DFT results

La₂AsTe(110) surface (P4/mmm, #123), 15.6-Å-thick slab by HSE03 => E_vac − EF 2.84 eV
In₃Ni(100) surface (P4₂/mnm, #136), 13.5-Å-thick slab by PBEsol => E_vac − EF 4.24 eV
ordered Sb₂S₀.₅Te₂.₅, P dopant on a Te site (PTe) (site 3 of 3) in a sheet, sublattice concentration 1/10 by GAM (remark: doubtful) => E_vac − EF 4.94 eV
Ca5RhPd4 (P4/mmm), (110) surface, 5.0 Å film by MVS => E_vac − EF 2.73 eV
Ti2Ni2Al (P4/mbm), (101) surface, 9.6 Å film by HSEsol => E_vac − EF 3.73 eV
Ag₄CoSc₅(110) surface (P4/mmm, #123), 9.2-Å-thick slab by PBEsol => E_vac − EF 3.59 eV
WCrCN(112̄0) surface (P3m1, #156), 7.0-Å-thick slab by r2SCAN => E_vac − EF 4.69 eV
Sb₂SSeTe, Pb dopant on a Sb site (PbSb) (site 4 of 6) in a sheet, sublattice concentration 1/18 by SCAN+rVV10 (remark: doubtful: the cells may differ in a second way, such as a distortion that only some of them made, so their differences needn't come from the stated change) => E_vac − EF 5.79 eV